| Formula | Symmetry | System | Theory | Result | experiment |
|---|---|---|---|---|---|
| LaHfNbO$_6$ | #44 | - | r2SCAN | ρ 7.91 g/cm^3; formation energy ΔE$_{cp}$ relative to the most competing phases 288 meV per atom; cohesive energy per atom 7.01 eV atom⁻¹ | - |
| Cs$_4$ZrSe$_4$ | #114 | - | PBE | ρ 3.83 g/cm^3; cohesive energy per atom 3.49 eV atom⁻¹ | - |
| LiBeNiCo$_3$O$_8$ | #160 | treated as non-magnetic | r²SCAN+U | ρ 5.30 g/cm^3 | - |
| LaZnPO | #166 | - | PBE | ρ 5.58 g/cm^3; formation energy ΔE$_{cp}$ relative to the most competing phases -95 meV per atom; cohesive energy per atom 4.88 eV atom⁻¹ | - |
| TlMn$_2$CrO$_6$ | #63 | - | r²SCAN+rVV10 | ρ 5.52 g/cm^3; formation energy ΔE$_{cp}$ relative to the most competing phases 8 meV per atom; cohesive energy per atom 5.01 eV atom⁻¹ | - |
| bismuth oxysulphide | #129 | - | optB86b-vdW | ρ 8.44 g/cm^3; formation energy ΔE$_{cp}$ relative to the most competing phases 91 meV per atom | - |
| Sr2ZrN2 | P-3m1 | - | vdW-DF-cx | ρ 5.10 g/cm^3; formation energy ΔE$_{cp}$ relative to the most competing phases 86 meV per atom; electronic DOS g(E$_F$) 0.35 per eV per atom | - |
| Ta$_2$GaC MAX phase | - | - | PBE | ρ 12.79 g/cm^3; formation energy ΔE$_{cp}$ relative to the most competing phases -34 meV per atom; cohesive energy per atom 7.21 eV atom⁻¹; electronic DOS g(E$_F$) 0.41 per eV per atom | density = 13.01 g/cm³ (X-ray diffraction) |
| strontium bromoiodide | #14 | - | r²SCAN+rVV10 | ρ 4.19 g/cm^3; cohesive energy per atom 3.78 eV atom⁻¹ | - |
| Na2InBi | P4/mmm | - | r2SCAN | ρ 5.68 g/cm^3; cohesive energy per atom 2.01 eV atom⁻¹; electronic DOS g(E$_F$) 0.32 per eV per atom | - |
| Li2Mn2GaTe5 | P21 | - | r2SCAN | ρ 4.51 g/cm^3; formation energy ΔE$_{cp}$ relative to the most competing phases 62 meV per atom; cohesive energy per atom 3.03 eV atom⁻¹; electronic DOS g(E$_F$) 0.30 per eV per atom | - |
| lanthanum gallium oxide | #74 | - | r2SCAN | ρ 7.23 g/cm^3; cohesive energy per atom 6.02 eV atom⁻¹ | LaGaO3 (perovskite, Pnma): density = 7.208 g/cm³ (from unit-cell volume) |